{"compound": "tetragonal AgSn2Sb", "space_group": "P4/mmm, no. 123", "method": "MACE-MPA-0 (machine-learned potential)", "remark": "without LO-TO splitting", "top optical phonon [cm⁻¹]": 110}
{"compound": "tetragonal SnGeS4", "space_group": "P-42c, no. 112", "system": "lattice parameters set to SnGeSe4 values", "method": "HSE06", "calculated smallest direct gap [eV]": 2.277}
{"compound": "cubic LaCo2", "space_group": "Fd-3m, no. 227", "system": "spin-restricted", "method": "PBEsol", "volume [Å³ per atom]": 15}
{"compound": "2H-YCuO2", "system": "-1.5% equibiaxial strain in (0001)", "method": "mBJ", "calculated band gap [eV]": 2.8, "experiment": "unstrained YCuO2 (phase not stated): optical gap = 3.5 eV"}
{"compound": "tetragonal LiCu2SbSe4", "space_group": "I-42m, no. 121", "method": "MACE-MPA-0 (machine-learned potential)", "volume [Å³ per atom]": 24}
{"compound": "BaSiO3", "space_group": "P212121", "system": "-1.2% biaxial strain in the (100) plane", "method": "r2SCAN", "longest distance from Si to its first shell of neighbours [Å]": 1.669, "strain normal to the (100) plane [%]": 0.752}
{"compound": "trigonal Ni2AgCuSn4", "space_group": "P-3m1, no. 164", "method": "SevenNet-l3i5 (machine-learned potential)", "bulk modulus [GPa]": 78}
{"compound": "orthorhombic Ru4Si3Ge3", "space_group": "C222, no. 21", "method": "HSEsol", "calculated band gap [eV]": 0.8}
{"compound": "LaYCN2O2", "space_group": "P3m1", "method": "LDA", "remark": "doubtful", "hole mass (harmonic mean over directions) [m_e]": 2.291}
{"compound": "rhombohedral BiRhF6", "space_group": "R-3, no. 148", "method": "PBEsol", "calculated smallest direct gap [eV]": 1.637}
{"compound": "hexagonal silica", "space_group": "P6_322, no. 182", "system": "under uniaxial strain of -2.4% in the [11-20] direction", "method": "r2SCAN", "remark": "doubtful: the cells may differ in a second way, such as a distortion that only some of them made, so their differences needn't come from the stated change", "hole mass (harmonic mean over directions) [m_e]": 1.977, "energy relative to the unstrained cell [meV/atom]": -0.125, "uniaxial stress, positive in tension [GPa]": -0.693}
{"compound": "Ca2Ag2GaSn3", "space_group": "Cm", "system": "at 0.5 GPa", "method": "r²SCAN+SOC", "calculated band gap [eV]": 0.0}
{"compound": "cubic GeSnO3", "space_group": "Pm-3m, no. 221", "method": "rev-vdW-DF2+U", "median energy of the optical transitions [eV]": 4.447}
{"compound": "monoclinic AsP", "space_group": "C2/m, no. 12", "method": "MS-B86bl", "remark": "doubtful: it relaxed to a cell whose proportions differ from the given one's by over 8%", "density of states within about 0.2 eV of the Fermi level [states/eV per atom]": 0.156, "mean Fermi velocity [10⁵ m/s]": 5.663}
{"compound": "monoclinic Ag2HfS2Se", "space_group": "C2/m, no. 12", "system": "under uniaxial strain of +2% in the [010] direction", "method": "PBEsol", "hole mass (harmonic mean over directions) [m_e]": 0.597, "energy relative to the unstrained cell [meV/atom]": 1.536, "uniaxial stress, positive in tension [GPa]": 1.174}
{"compound": "triclinic C6H6N4O2", "space_group": "P-1, no. 2", "system": "+1.5% equibiaxial strain in (001)", "method": "HISS", "calculated band gap [eV]": 4.7}